Simulation summary

rev-vdW-DF2 run on monoclinic Ag4 Cd1 Ge2 S7 in Cc, #9, Sn_S (site 7 of 7), 1 of 14 replaced (remark: doubtful: it includes the strain energy of another functional's geometry) finished: ΔE_sub = 1.63 eV
PET-OMat-S (machine-learned potential) run on monoclinic Ga2 S1 Se1 Te1 in Cm, #8, P_S, 1 of 6 replaced finished: ΔE_sub = 1.12 eV
DFT-LDA run on monoclinic Mg12 S10 Se1 Te1 in C2, #5 finished: average electron effective mass = 0.22 mₑ
PET-MAD-S 1.6 (machine-learned potential) run on monoclinic Hf2 Si1 Zn1 in P2_1/m, #11 finished: frequency of the lowest Γ-point optical mode (negative values denote imaginary frequencies) = 83.34 cm^-1
r²SCAN run on trigonal Ba3 Ge2 Mn1 O8 in P-3m1, #164, neutral V_O (2-fold site), supercell of 28 atoms finished: average nearest-neighbor outward relaxation at the defect site = -0.226 Å, maximum atomic displacement in the host lattice = 0.226 Å
SevenNet-l3i5 (machine-learned potential) run on cubic Fe2 Mg1 in Fd-3m, #227, Cu_Mg, 1 of 8 replaced finished: ΔE_sub = 0.17 eV
r²SCAN run on tetragonal Fe1 Pd3 in I4/mmm, #139, neutral V_Pd (site 1 of 3), supercell of 32 atoms finished: electronic DOS in a window of about ±0.4 eV centered on the Fermi energy = 0.638 states/eV per atom, spin polarization ratio near the Fermi energy = -43.18 %, net spin magnetization integrated over the cell = 34.54 μ_B, largest atomic spin magnetic moment = 3.581 μ_B
HSE run on α-RbN3, Cs_Rb, 1 of 8 replaced finished: a = 6.409 Å, c lattice constant = 7.688 Å, average distance from the dopant site to its 8 nearest neighbors = 3.247 Å, relative variation of the volume per atom = 2.106 %